Simulation summary

formula & symmetry & system & method & average nearest-neighbor distance [Å] & shortest Ga–X distance (X in the first shell) [Å] & longest Ga–X distance (X = first-shell neighbor) [Å] \\
\hline
AlGaInN$_{3}$ & P3m1 & +1.5% biaxial strain in the (0001) plane, other dimensions held & DFT (PBEsol) & 1.961 & 1.937 & 2.012 \\